Task: estimate the HSE06 result for CsKH2I4 (I422) (under 1 GPa).
Answer: mean atomic volume 36.8 Å^3/atom